Task: estimate the r2SCAN result for HfZnZr (#69).
Answer: principal component of the electric field gradient at the hafnium site 12.5 ×10²¹ V/m², Hf-site field-gradient asymmetry parameter 0.57, magnitude of the Hf quadrupole coupling constant 1016 MHz, max. NQR freq. (Hf) 210 MHz, principal component of the electric field gradient at the zirconium site -6.99 ×10²¹ V/m² and Zr-site field-gradient asymmetry parameter 1

Task: estimate the r2SCAN result for Co₃Ni₂ (#166).
Answer: site-resolved magnetic moment (Ni) 0.78 μB